{"compound": "bare Ge(100), with buckled dimers (p(2×2))", "system": "reaction BCl3 → BCl2* + Cl* (dissociative adsorption), 1.28 nm² cell", "method": "r2SCAN+rVV10", "length of the new B-Ge bond in the product [Å]": 2.05, "length of the new Cl-Ge bond in the product [Å]": 2.21}